Calculated properties

| Compound | Space group | System | Functional | Remark | Equilibrium activation energy for diffusion by the W vacancy mechanism, relative to its most stable site (W-rich limit) [eV] | Activation energy for W-vacancy-mediated diffusion at equilibrium under C-rich conditions, referenced to the most stable site [eV] |
|---|---|---|---|---|---|---|
| WC | No. 187 | Cr dissolved, chemical potentials bounded by the elemental phases or spontaneous vacancy formation, competing compounds not considered | optB86b-vdW on r2SCAN geometries | the same calculation in r2SCAN missed its lab check | 10.30 | 9.81 |
| W$_{2}$C | No. 162 | Au dissolved, chemical potentials bounded by the elemental phases or spontaneous vacancy formation, competing compounds not considered | optB86b-vdW on r2SCAN geometries | the same calculation in r2SCAN missed its lab check | 4.29 | 4.21 |